First-principles data

compound, space group, functional, result
Rb2NpSi3O9, P6_3/m, DFT (r2SCAN), conduction-band density-of-states effective mass 12 mₑ; CB effective density of states at 300 K 1e+21 cm⁻³; energy difference from the first conduction band to the next with the same spin 0.00 eV; opposite-spin CB edge relative to the overall CB minimum 0.27 eV; hole effective mass m_h* 14 mₑ; density-of-states mass m_d* for holes 15 mₑ
ScNbO4, C2/c, DFT (r2SCAN), conduction-band effective mass at 12° from the c axis 1.2 mₑ; effective mass of conduction electrons along a direction inclined 12° to the reciprocal lattice vector a* 1.6 mₑ; conduction-band effective mass along b 10 mₑ
DyCo6Ge6, P6/mmm, DFT (r2SCAN), volume per atom 13 Å^3/atom
RbSrNbS4, P2_1/m, r2SCAN+rVV10, valence-band separation E_v1 − E_v2 0.00 eV